First-principles data

r2SCAN+rVV10 gives bixbyite-type In₂O₃(111) prefluorinated with 3.4 F/nm² in bridge sites, after uptake of 2.3 HF/nm² (A = 1.78 nm² per surface cell) (remark: a rebuilt layer, which a real surface needn't reach; from a provisional projection) a mean F-In ICOHP for added F bonded to 1 In of -4.89 eV and a mean F-In bond order (ICOBI) for added F bonded to 1 In of 0.49. r2SCAN+rVV10 gives the initially bare InP(110) surface at HF coverage of 4.1 nm⁻² (A = 1.47 nm² per surface cell) (remark: a rebuilt layer, which a real surface needn't reach; from a provisional projection) a mean F-In ICOHP for added F bonded to 1 In of -4.97 eV and a mean F-In bond order (ICOBI) for added F bonded to 1 In of 0.56.